DFT results

[r2SCAN+rVV10] cubic NaBr(100)/cubic CaTe(100) stack: work of separation = 0.240 J/m2, shortest interatomic distance across the interface = 3.23 Å, interface dipole (ID) = -0.565 eV
[r2SCAN+rVV10] cubic SrF2(111)/zircon-type YVO4(100) stack: work of separation = 0.919 J/m2, shortest interatomic distance across the interface = 2.19 Å, interface dipole (ID) = -0.436 eV
[r2SCAN+rVV10] Fm-3m PbF2(111) on P-31m InSiTe3(0001): work of separation = 0.291 J/m2, shortest interatomic distance across the interface = 3.46 Å, interface dipole (ID) = 0.180 eV
[r2SCAN+rVV10] P-3m1 MgCl2(0001) on P42/mmc PtS(100): work of separation = 0.428 J/m2, shortest interatomic distance across the interface = 2.62 Å, interface dipole (ID) = -1.25 eV
[r2SCAN+rVV10] orthorhombic InGaN2(100) [wurtzite (11-20)]/orthorhombic AlGaN2(010) [wurtzite (10-10)] stack, lattice match 2: work of separation = 1.50 J/m2, shortest interatomic distance across the interface = 1.96 Å, interface dipole (ID) = -0.163 eV
[r2SCAN+rVV10] orthorhombic SrSnO3(001)/orthorhombic Sr2Nb2O7(010) stack: work of separation = 1.16 J/m2, shortest interatomic distance across the interface = 2.42 Å, interface dipole (ID) = -0.0665 eV
[r2SCAN+rVV10] hexagonal BN(0001)/orthorhombic GeSe(001) stack, lattice match 2: work of separation = 0.182 J/m2, shortest interatomic distance across the interface = 3.36 Å, interface dipole (ID) = -0.232 eV
[r2SCAN+rVV10] cubic BaSnO3(100)/cubic CdS(100) stack, lattice match 2: work of separation = 1.33 J/m2, shortest interatomic distance across the interface = 2.32 Å, interface dipole (ID) = -0.282 eV